- BN: monolayer hexagonal BN with 3 C and 1 O added, and 3 B removed, structure c0d05a: DFT-r2SCAN energy from the start -3.54 eV
- intermetallic NiPtAl2 (Fm-3m): DFT-PBE magnetic moment 0.00 μB/atom
- Ca2ScNbO6 (calcium scandium niobium oxide) (R3): DFT-r2SCAN density 4.18 g/cm³, energy above competing phases 19 meV/atom, cohesive energy 6.56 eV/atom
- CsKTl2Cl4 (I4mm): r2SCAN+rVV10 formation energy -1.73 eV/atom